Formula  System  Functional  Remark  Result
clean (2×2)-reconstructed InN(000-1) with indium adatoms  reaction H2(g) → H* + H* (dissociative adsorption; H goes to the N rest atom and H to the In adatom) at an adatom and the nearest rest atom (bare In and bare N), 1.30 nm² cell  transition-state theory on RPBE//r2SCAN+rVV10  r2SCAN+rVV10 missed its lab check on barriers  base-10 logarithm of the per-site rate (s⁻¹, per free site) of barrier crossing from the gas at 1 Torr and 400 °C 0.8; base-10 logarithm of the per-site rate (s⁻¹, per free site) of barrier crossing from the gas at 1 Torr and 550 °C 1.3; base-10 logarithm of the per-site rate (s⁻¹, per free site) of barrier crossing from the gas at 1 Torr and 700 °C 1.7
alpha-GaN  complex formed by a cadmium atom occupying a gallium lattice site and a manganese atom occupying a gallium lattice site, charge +1, spin 1, about Cs symmetry, nucleus: Ga with 4 N at 1.92 to 2.03 Å, 3.2 Å from the atom with the most spin, mean of 2 alike  DD-PBE0 on HSE06 geometries  the isotropic part lacks core polarization  Fermi contact term for ⁶⁹Ga 25.7 MHz; anisotropic part (A∥ − a_iso)/2 of the ⁶⁹Ga hyperfine interaction 2.06 MHz
zero-bias MIM junction of FE Hf₀.₅Zr₀.₅O₂(001) (Pca2_1) with W(110) on both sides  8 cation planes thick, ordered alloy, bcc W strained to fit the film, abrupt single-domain model, polarization counted from cubic fluorite, with Mg in place of all the outermost cations and 1 O removed for each outermost cation at its top interface, polarized toward the top interface  r2SCAN+rVV10  not checked against measurements; the film became distorted at an interface  polarisation along the film normal at mid-thickness as a proportion of its bulk value 112 %
P21/c Hf₀.₅Zr₀.₅O₂ co-doped with 6.25% La on the cation sublattice and 3.12% H on the anion sublattice  stress-free, one quasi-random Hf15Zr15La2O62H2 cell  r2SCAN+rVV10  -  Z*(La), mean 4.19 e; Z*(Hf), mean 5.17 e; Z*(Zr), mean 5.23 e; Z*(O), mean -2.62 e; Z*(H), mean -0.94 e